Calculated properties

Sn3Se3S, neutral Sn vacancy (next to 1 S and 3 Se) in a sheet, 28-atom cell
functional: HSE06
computed widest gap near the Fermi level: 0.776 eV
computed gap between filled and empty levels: 0.776 eV

AlRbS₂ in Ama2, no. 40, (110) facet, 5.2 Å thick film
functional: r2SCAN
surface energy: 0.52 J/m2

Ca₂GaPd₂ in C2/c, no. 15, (100) facet, 9.5 Å thick film
functional: rev-vdW-DF2
remark: doubtful: it includes the strain energy of another functional's geometry
surface energy: 1.04 J/m2

Fe₂Yb in P6₃/mmc, no. 194, (101̄0) facet, 4.3 Å thick film
functional: optPBE-vdW
remark: 4f moments left out
density of states within about 0.2 eV of the Fermi level: 0.962 states/eV per atom
spin polarisation near the Fermi level: -31.73 %
largest spin moment on one atom: 2.591 μB

MoP₃TaW in P6̄m2, no. 187, Zr-on-Ta substitution (site 1 of 2), site fraction 1/6
functional: r2SCAN+SOC
density of states within about 0.4 eV of the Fermi level: 0.404 states/eV per atom

SnZr₈, (110)-oriented slab, roughly 14 Å in thickness, a {100} face of the cubic parent, outermost zirconium substituted with scandium
functional: PBEsol
density of states within about 0.2 eV of the Fermi level: 1.521 states/eV per atom

AgCa₆Ga₅ in Cmmm, no. 65, (010) facet, 15.3 Å thick film
functional: BEEF-vdW
remark: doubtful: it includes the strain energy of another functional's geometry
surface energy: 0.70 J/m2

AsBaGe, (112̄0)-oriented slab, approximately 9 Å thick, with Sb on the outermost As sites
functional: HSE06
computed band gap: 0.00 eV

CaGe₄In₂Ir₄, (001)-oriented slab, around 13 Å in thickness, indices relative to the ordered structure's axes
functional: HSE06
work function: 5.03 eV

C₃MoN₃Nb₅ in P3m1, no. 156, neutral N vacancy defect (site 3 of 3), 48-atom cell, chemical potentials of the pure elements
functional: mBEEF
remark: doubtful: it includes the strain energy of another functional's geometry
formation energy: 2.29 eV

Al₄Co₅Fe, (110)-oriented slab, approximately 8 Å thick, with Sn on the outermost Al sites
functional: LDA
density of states within about 0.2 eV of the Fermi level: 0.573 states/eV per atom
spin polarisation near the Fermi level: -9.98 %
largest spin moment on one atom: 2.571 μB

Hg₂S₃Se₃Zn₄ in P1, no. 1, neutral interstitial S, 24-atom cell, chemical potentials of the pure elements
functional: TM
remark: doubtful: it includes the strain energy of another functional's geometry
formation energy: 1.18 eV

Ba₈CaSe₃Te₆ in P31m, no. 157
functional: MS1
remark: doubtful: it includes the strain energy of another functional's geometry
formation energy: -2.00 eV/atom

Fe₃RuTi₄ in P4/mmm, no. 123, (110) facet, 4.2 Å thick film
functional: PBEsol
surface energy: 2.67 J/m2

Co₂P₄Sr in I4/mmm, no. 139
functional: PBEsol
volume: 16.2 Å³/atom

GaIr₂W, (110)-oriented slab, with a thickness of about 10 Å
functional: LDA
density of states within about 0.2 eV of the Fermi level: 0.642 states/eV per atom